First-principles data

At the DFT-r2SCAN level, Li4AmZrN4 [#164] shows a formation enthalpy of -1.1 eV atom⁻¹.
According to DFT-PBE, YMgCu4 [#216] has a formation enthalpy of -0.2 eV atom⁻¹.
According to DFT-r2SCAN, magnesium nickel hydride (Mg2NiH4) [#227] (spin polarisation off) has a ρ of 2.89 g/cc, an E_coh per atom of 2.43 eV atom⁻¹ and a D(EF) of 0.26 per eV per atom. Experimentally, Mg2NiH4 (C2/c) has a density of 2.72 g/cm³.
According to DFT-PBE, K3SbSe4 [Cmc21] has a formation enthalpy of -0.9 eV atom⁻¹.
At the r2SCAN+U level, KVBr3 [#194] shows a volume per atom of 30 Å³/atom.
According to DFT-r2SCAN, TlCuSe [#63] has a net spin moment of 0.0 Bohr magnetons per atom.
At the DFT-r2SCAN level, TiMoC2 [#141] shows a shear modulus G of 206 GPa and an elastic modulus of 507 GPa.
At the DFT-HSE06 level, CsBiHf2O6 [Pmm2] shows a theoretical band gap Eg of 4.8 eV.
At the DFT-r2SCAN level, CeIrGa [#129] shows a formation enthalpy of -0.8 eV atom⁻¹.
According to HSEsol, MgS2 [#166] has a volume per atom of 20 Å³/atom.
At the r2SCAN+rVV10 level, YCF [#12] shows a formation enthalpy of -2.2 eV atom⁻¹.
At the r2SCAN+U level, InMoF4 [I41md] shows a max. AM spin splitting of 0.17 eV, an average AM spin splitting of 0.049 eV and an E(lowest non-altermagnetic order) − E(lowest altermagnetic order) of 11.6 meV per magnetic atom.